DFT results

monoclinic hafnium(IV) oxide (P2$_{1}$/c), Ba–Nb complex (Ba$_\text{Hf}$–Nb$_\text{Hf}$), in the q = -1 charge state by r²SCAN → O Bader charge (mean of 2 atoms, 3.3 Å from defect centre) -1.33 e, Bader effective charge of an individual O atom at a distance of 3.4 Å from the defect center -1.32 e, Bader effective charge of an individual Hf atom at a distance of 3.7 Å from the defect center 2.61 e, Bader effective charge of an individual O atom at a distance of 3.7 Å from the defect center -1.32 e, O Bader charge (mean of 2 atoms, 3.8 Å from defect centre) -1.32 e, Bader effective charge of an individual O atom at a distance of 4.1 Å from the defect center -1.35 e